Computed values

Compound	System	Theory	Remark	ΔE vs. Pca2_1 [meV per formula unit]
Hf0.5Zr0.5O2 in the monoclinic P21/c phase, Sc substituting on 6.25% of cation sites and Cl on 3.12% of anion sites	stress-free, Hf15Zr15Sc2O62Cl2 SQS supercell, one configuration	r2SCAN+rVV10	not checked against measurements	-46.1